Computed values

WC gives NiTi2W (P4/mmm) a V/N of 14.4 Å^3/atom.
rVV10 gives BeS (P4/nmm) a V/N of 16.1 Å^3/atom.